First-principles data

crystal	method	work of separation [J/m²]	shortest distance across [Å]	contact potential [eV]
cubic ScPt(111) on hexagonal AuSn(10-11)	r²SCAN+rVV10	2.52	2.74	-1.85